Calculations on Cl6CsLaNa2 (#146) with HSE06 yield a mean atomic volume of 31.7 Å³/atom. Calculations on Sr2ZrTiO6 (C2/m) (-0.8% biaxial strain in the (001) plane) with rMS-RPBEl yield a strain-induced change in total energy of 1.759 meV atom⁻¹ and an average in-plane normal stress (+ tensile, − compressive) of -2.365 GPa.